trigonal CrMnSe2 (space group P-3m1, no. 164) (pressurized to 5 GPa) was studied in DFT (PBE) (remark: not the ground state), where its density of states N(E) averaged over approximately EF ± 0.2 eV equals 0.485 states/eV per atom, its electron spin polarization in an energy window around EF equals -25.46 % and its max. atomic spin moment ms equals 3.746 μB.
Within DFT-LDA, rhombohedral Zr3Nb2N5 (space group R-3m, no. 166) is found to have a density of states N(E) averaged over approximately EF ± 0.2 eV of 0.384 states/eV per atom.
Within DFT-LDA, AgSbF2Br2 (space group P4mm) (+1% biaxial strain in the (001) plane, other dimensions held) (remark: doubtful: it relaxed to a cell whose proportions differ from the given one's by over 8%) is found to have a density of states N(E) averaged over approximately EF ± 0.2 eV of 0.095 states/eV per atom, a strain energy per atom of 1.512 meV atom⁻¹ and a mean biaxial stress (tension positive) of 1.247 GPa.
A two-dimensional crystal of TaWS2Se2 (-0.8% in-plane uniaxial strain perpendicular to the shortest lattice vector) was studied in r2SCAN meta-GGA, where its density of states N(E) averaged over approximately EF ± 0.2 eV equals 0.393 states/eV per atom, its strain energy per atom equals 0.864 meV atom⁻¹ and its uniaxial membrane stress (negative in compression) equals -0.955 N/m.
Within rVV10, trigonal WPtSe4 (space group P3m1, no. 156) is found to have a density of states N(E) averaged over approximately EF ± 0.2 eV of 0.217 states/eV per atom.
orthorhombic TiMoSi2 (space group Pmm2, no. 25) (biaxial ε∥ = -0.75%, (001) plane) was studied in r2SCAN meta-GGA, where its density of states N(E) averaged over approximately EF ± 0.2 eV equals 0.428 states/eV per atom, its mean carrier speed at the Fermi energy equals 5.492 10⁵ m/s, its strain energy per atom equals 1.768 meV atom⁻¹ and its mean biaxial stress (tension positive) equals -2.433 GPa.
Within DFT (PBE), tetragonal Ca2TiFeO6 (space group P4/mmm, no. 123) is found to have a density of states N(E) averaged over approximately EF ± 0.2 eV of 0.266 states/eV per atom, an electron spin polarization in an energy window around EF of -84.21 % and a max. atomic spin moment ms of 2.212 μB.
Within r2SCAN meta-GGA, monoclinic ZrNb2MoN4 (space group Cm, no. 8) (biaxial ε∥ = +1%, (100) plane) is found to have a density of states N(E) averaged over approximately EF ± 0.2 eV of 0.244 states/eV per atom, a strain energy per atom of 3.190 meV atom⁻¹ and a mean biaxial stress (tension positive) of 4.755 GPa.